Si₆CGe₅ [No. 25], neutral carbon vacancy (V_C), relative to the pure elements, supercell of 48 atoms by DFT-LDA => formation enthalpy 0.42 eV
Sr₂PH(11-20) surface [No. 156], 8.8 Å thick layer by DFT (PBEsol) => ionization potential 3.29 eV
BiLiCl₄ [No. 12], 2D form, number of layers: 2 by DFT-LDA => ionization potential 7.45 eV
wurtzite cadmium(II) oxide(11-20) surface, 5.5 Å thick layer by DFT (PBEsol) => calculated E_gap 0.87 eV; vs measured: bulk CdO (Fm-3m): optical gap = 2.5 eV